Calculated properties

SiO$_{2}$(101) (α-cristobalite, single SiOH: 4.9 nm⁻²), C atom (in C9H23Al2O2; bonded to 3 H and C; one of 4 alike) of the adsorbed product of the step O-SiMe3* + [AlMe2(OiPr)]2 → O-Al2Me3(OiPr)2* + SiMe4 (earlier: SiMe3(NMe2) binds at O-H and loses NMe2 as HNMe2), θ = 0.61 nm⁻² by r2SCAN on r2SCAN+rVV10 geometries (remark: the product may have lower forms) → atoms-in-molecules (AIM) charge on C in the ground state 0.01 e, Bader charge of C with the core hole (hole charge included) -1.11 e, Bader electrons gained by the adsorbate upon core-hole creation (overestimates the charge transfer) 0.05, full span of initial-state C 1s XPS shifts within the set of like atoms (highest − lowest) 0.12 eV